Ta5NbMo6 (Immm), (001) surface, 20.3 Å film by r²SCAN+SOC → work function Φ 4.7 eV
(100)-oriented MgPd8 surface (#139), 8.2 Å thick by GGA-PBEsol → work function Φ 4.8 eV
(110)-oriented TiRhCu surface (#107), 6.7 Å thick by HSE03 → work function Φ 4.4 eV
(0001)-oriented Ti3Nb2Al2 surface (#166), 6.7 Å thick by DFT-LDA → work function Φ 3.5 eV
(110)-oriented Ba5AuAg4 surface (#123), 5.6 Å thick by HSE → work function Φ 2.1 eV
(001)-oriented PdHg surface (#198), 10.4 Å thick by r²SCAN → work function Φ 4.6 eV
IrN2 (iridium pernitride) (#14), (001) slab, 4.6 Å thick by r²SCAN → work function Φ 4.2 eV
(001)-oriented Sr2P surface (#227), 9.3 Å thick by GGA-PBEsol → work function Φ 2.7 eV
(101)-oriented NbSn2 surface (#140), 4.3 Å thick by GGA-PBEsol → work function Φ 4.4 eV
Sc2ZnGa, (110) slab, around 9 Å in thickness by WC → work function Φ 3.9 eV
(11-20)-oriented Ti2CSb surface (#194), 8.0 Å thick by r²SCAN → work function Φ 4.2 eV
(11-20)-oriented Mn4ZnGaC2 surface (#187), 5.7 Å thick by BEEF-vdW → work function Φ 4.4 eV